| crystal | space group | system | theory | remark | result |
|---|---|---|---|---|---|
| Mo2RuCu | P4mm | - | PBEsol | - | density of states within about 0.4 eV of the Fermi level 0.979 states/eV per atom |
| trigonal zirconium tungsten molybdenum sulfide (ZrWMo2S8) | P3m1, trigonal | neutral vacant S site (site 4 of 8), 36 atoms/cell | optB88-vdW | - | density of states within about 0.4 eV of the Fermi level 0.239 states/eV per atom |
| CaMgLa4S6 | P2/m | - | HSE06 | - | density of states within about 0.4 eV of the Fermi level 0.263 states/eV per atom |
| PtPd3Ga4 | R3 | In substituting for Ga (next to 6 Ga, 6 Pd and 1 Pt), 1 in 16 | WC | - | density of states within about 0.4 eV of the Fermi level 0.269 states/eV per atom |
| tetragonal intermetallic YCu2Ga2 | I4/mmm, tetragonal | substitutional Sr impurity at the Y site, sublattice concentration 1/5 | LDA | doubtful: the average over energy may be far from the value at the Fermi level itself, and can even change the other way | density of states within about 0.4 eV of the Fermi level 0.500 states/eV per atom |
| cubic intermetallic Ta7Nb9 | Pm-3m, cubic | neutral vacant Nb site (next to 1 Nb and 7 Ta), 32 atoms/cell | r²SCAN | - | density of states within about 0.4 eV of the Fermi level 1.241 states/eV per atom |
| hexagonal CNTa2 | P-6m2, hexagonal | substitutional Ti impurity at the Ta site (site 1 of 4), doped with 12.5% titanium | r²SCAN | - | density of states within about 0.4 eV of the Fermi level 0.401 states/eV per atom; spin polarisation near the Fermi level -8.84 %; net spin moment of the cell 3.157 μB; largest spin moment on one atom 0.594 μB |
| tetragonal intermetallic SrCa2LaIr | P4/mmm, tetragonal | - | rev-vdW-DF2 | - | density of states within about 0.4 eV of the Fermi level 0.751 states/eV per atom |
| tetragonal intermetallic HfCuAl5 | P4/mmm, tetragonal | neutral B interstitial defect, 28 atoms/cell | r²SCAN-L | - | density of states within about 0.4 eV of the Fermi level 0.403 states/eV per atom |
| trigonal scandium aluminum silicide (ScAl2Si2) | P-3m1, trigonal | substitutional Mn impurity at the Sc site, doped with 7.14% manganese | HSE06 | doubtful: the k-mesh, or the interpolation on it, may be too coarse | density of states within about 0.4 eV of the Fermi level 0.284 states/eV per atom |
| tetragonal intermetallic Ca2AgIn5 | I4/mmm, tetragonal | - | HSE03 | - | density of states within about 0.4 eV of the Fermi level 0.420 states/eV per atom |
| cubic intermetallic BaIr2 | P4_332, cubic | neutral vacant Ir site, 24 atoms/cell | AM05 | doubtful: the cell's symmetry or starting geometry may have kept it from a lower structure | density of states within about 0.4 eV of the Fermi level 0.735 states/eV per atom |